Calculated properties

Ga-site Ge in ZnInGaO4 [R3m] (ordered model, charge +1, no free-carrier scattering, 1e20 defects/cm³) was studied in PBEsol (partly with r²SCAN force constants) + T-matrix and Boltzmann transport (remark: the same calculation in r2SCAN missed its lab check on dopants that give free carriers; the real, disordered material conducts heat much less well), where its average defect scattering rate of 1.5 THz phonons from mass contrast alone equals 0.0011 ns⁻¹.